| crystal | method | remark | result |
|---|---|---|---|
| GaP(110) on a triclinic HfZrO<sub>4</sub>(001) [baddeleyite (001)] substrate | r2SCAN+rVV10 | - | interfacial work of separation 0.89 J/m^2; d<sub>min</sub> (film–substrate) 1.89 Å; interfacial dipole shift -0.21 eV |
| amorphous Ta0.8Hf0.2O2.06N0.23 on 4H-SiC | r2SCAN with hybrid band edges | a learned potential made the glass | VBO (barrier for holes from 4H-SiC into Ta<sub>0.8</sub>Hf<sub>0.2</sub>O<sub>2.06</sub>N<sub>0.23</sub>) 1.596 eV |
| AgAlS<sub>2</sub>(101) on top of CuInS<sub>2</sub>(101), coincidence cell 2 | r2SCAN+rVV10 with HSE06 band edges | this method missed its lab check | valence band offset of AgAlS<sub>2</sub> with respect to CuInS<sub>2</sub> -0.87 eV; conduction band offset of AgAlS<sub>2</sub> with respect to CuInS<sub>2</sub> 1.14 eV |
| CuAu<sub>3</sub>(100) on a Cr(100) substrate | r2SCAN+rVV10 | - | interfacial work of separation 3.88 J/m^2; d<sub>min</sub> (film–substrate) 2.68 Å; Φ(CuAu<sub>3</sub>) − Φ(Cr) 1.12 eV |
| Ba0.5Pb0.5Zr0.75Ti0.25O3/LaAl0.5Lu0.5O3 on CaZrO3(001) | a dielectric-dependent hybrid + spin-orbit coupling | - | valence band offset of Ba<sub>0.5</sub>Pb<sub>0.5</sub>Zr<sub>0.75</sub>Ti<sub>0.25</sub>O<sub>3</sub> with respect to LaAl<sub>0.5</sub>Lu<sub>0.5</sub>O<sub>3</sub> 0.464 eV; calculated energy gap of Ba<sub>0.5</sub>Pb<sub>0.5</sub>Zr<sub>0.75</sub>Ti<sub>0.25</sub>O<sub>3</sub> 3.537 eV; calculated energy gap of LaAl<sub>0.5</sub>Lu<sub>0.5</sub>O<sub>3</sub> 6.455 eV |
| GaSb/Al<sub>0.5</sub>Ga<sub>0.5</sub>Sb heterostructure on a (001) Al<sub>0.5</sub>Ga<sub>0.5</sub>Sb substrate | HSE06 + spin-orbit coupling | - | conduction band offset of Al<sub>0.5</sub>Ga<sub>0.5</sub>Sb with respect to GaSb 0.399 eV; valence band offset of GaSb with respect to Al<sub>0.5</sub>Ga<sub>0.5</sub>Sb 0.258 eV; calculated energy gap of GaSb 0.533 eV; calculated energy gap of Al<sub>0.5</sub>Ga<sub>0.5</sub>Sb 1.190 eV |
| Si(111) contacted by NdSb(100) | r2SCAN+rVV10 with HSE06 band edges | this method failed a lab check: a barrier's change between two metals on one substrate; 4f levels left out | n-type barrier height 0.27 eV; p-type barrier height 0.85 eV |
| Si(110) covered by VSi<sub>2</sub> | r²SCAN | - | interfacial energy γ 1.62 J/m^2 |
| In0.0625Al0.1875Ga0.75P/GaP on Al0.8125Ga0.1875P(110) | HSE06 + spin-orbit coupling | - | conduction band offset of GaP with respect to In<sub>0.0625</sub>Al<sub>0.1875</sub>Ga<sub>0.75</sub>P 0.082 eV; valence band offset of In<sub>0.0625</sub>Al<sub>0.1875</sub>Ga<sub>0.75</sub>P with respect to GaP -0.091 eV; calculated energy gap of In<sub>0.0625</sub>Al<sub>0.1875</sub>Ga<sub>0.75</sub>P 2.214 eV; calculated energy gap of GaP 2.205 eV |
| C2/m NbSb2(10-1) on I-42d CuPN2(110) | r2SCAN+rVV10 | - | d<sub>min</sub> (film–substrate) 2.12 Å; interfacial dipole shift -0.43 eV |
| interface between crystalline Mo<sub>3</sub>Nb and a-ZrO<sub>2</sub>, interfacial oxygen 2 nm⁻² | r2SCAN with HSE06 band edges | a learned potential made the glass; doubtful | p-type barrier height 3.939 eV |
| Mg<sub>4</sub>Nb<sub>2</sub>O<sub>9</sub>(0001) on a Sc<sub>2</sub>O<sub>2</sub>S(0001) substrate | r2SCAN+rVV10 | - | interfacial work of separation 0.75 J/m^2; d<sub>min</sub> (film–substrate) 2.01 Å; interfacial dipole shift -0.61 eV |